W2MoS4Se2 (space group Cm, No. 8) by DFT (PBE) (remark: doubtful) => electron effective mass m* 0.57 mₑ
BaAl2ZrO6 (space group I-42m, No. 121) by revPBE => electron effective mass m* 2.07 mₑ
ordered Sn0.25Si0.75O2 (space group Immm, No. 71) by DFT (r2SCAN) => electron effective mass m* 0.36 mₑ
LiHNb2O6 (space group R3, No. 146) by DFT (r2SCAN) (remark: doubtful) => electron effective mass m* 1.76 mₑ
ordered Ba0.5Sr0.5TiO3 (space group Amm2, No. 38), at 6 GPa by DFT (r2SCAN) => electron effective mass m* 0.59 mₑ
SbTaO4 (space group I-4m2, No. 119) by DFT (r2SCAN) (remark: doubtful) => electron effective mass m* 0.56 mₑ
GeTi3O8 (space group P312, No. 149) by DFT (r2SCAN) (remark: doubtful: the cells may differ in a second way, such as a distortion that only some of them made, so their differences needn't come from the stated change) => electron effective mass m* 1.63 mₑ
ordered Al0.25Sc0.5Ga0.25N (space group C2/m, No. 12) by DFT (PBEsol) (remark: doubtful) => electron effective mass m* 0.43 mₑ
CdSiO3 (space group R32) by DFT (PBEsol) => electron effective mass m* 0.26 mₑ
Cs2HgS2 (space group Pbam, No. 55), -2.4% biaxial strain in the (010) plane by DFT (PBEsol) => electron effective mass m* 0.56 mₑ
LiBaLaTeO6 (space group F-43m, No. 216), at 4 GPa by DFT (r2SCAN) (remark: doubtful) => electron effective mass m* 2.17 mₑ
Rb4Au6S5 (space group P31m, No. 157) by PW91 => electron effective mass m* 0.71 mₑ
Ba2ScNbO6 (space group P4/mmm, No. 123) by DFT (r2SCAN) (remark: doubtful) => electron effective mass m* 0.47 mₑ
Ca2OTe (space group R-3m) by DFT (PBE) (remark: doubtful) => electron effective mass m* 0.32 mₑ
ScGe2SbTe5 (space group P3m1), +1.5% biaxial strain in the (0001) plane by DFT-LDA => electron effective mass m* 0.26 mₑ
B3Sb2As (space group Imm2, No. 44), +0.75% biaxial strain in the (001) plane by TASK => electron effective mass m* 0.28 mₑ
ordered In0.5Ga0.5Se0.5Te0.5 (space group P3m1, No. 156), +3.6% shear strain between [11-20] and [1-100] by PBE+D3(BJ) (remark: doubtful: the gap is so narrow that the bands may be inverted) => electron effective mass m* 0.07 mₑ
InAlN2 (space group P3m1), +1% biaxial strain in the (0001) plane, other dimensions held by LAK => electron effective mass m* 0.19 mₑ
BN (space group P-6m2, No. 187) by DFT-LDA => electron effective mass m* 0.77 mₑ
Ta2O5 (space group Pbam, No. 55), +1.12% shear strain between [010] and [100] by DFT (PBE) => electron effective mass m* 0.71 mₑ
NiPSe3 (space group R3, No. 146), +0.75% biaxial strain in the (0001) plane by rev-vdW-DF2 (remark: doubtful: the gap is so narrow that the bands may be inverted) => electron effective mass m* 0.58 mₑ
ZrSn2S3Se3, sheet, on the lattice of TiSn2S3Se3 by DFT (PBEsol) (remark: doubtful: the gap is so narrow that the bands may be inverted) => electron effective mass m* 0.37 mₑ
half-Heusler ScNiSb by DFT (r2SCAN) => electron effective mass m* 0.80 mₑ
Mg2CdGe3O6 (space group Cm, No. 8) by revPBE => electron effective mass m* 0.47 mₑ
ordered In0.75Ga0.25Se0.75S0.25, 2D form, -1.5% biaxial strain in its plane by DFT (r2SCAN) => electron effective mass m* 0.21 mₑ
Pb2TiSnO6 (space group I4mm, No. 107) by mBJ => electron effective mass m* 0.46 mₑ
PdSeO4 (space group C2/c), +1.2% shear strain between [100] and [010] by DFT (PBEsol) (remark: doubtful) => electron effective mass m* 1.73 mₑ
ordered MgGe0.5Si0.5O3 (space group Cc, No. 9), +3.6% uniaxial strain along [010], other dimensions held by DFT (r2SCAN) => electron effective mass m* 0.46 mₑ
In2SeS (space group P-1) by DFT-LDA => electron effective mass m* 0.24 mₑ
SrPbTi2O6 (space group Fm-3m, No. 225) by DFT (PBE) => electron effective mass m* 0.62 mₑ
YAlN2 (space group P-6m2) by PBE+D3(BJ)-ATM+SOC => electron effective mass m* 0.14 mₑ
ordered Ba0.5Sr0.5ZrO3 (space group Amm2, No. 38), -1.2% uniaxial strain along [001] by DFT-LDA => electron effective mass m* 0.55 mₑ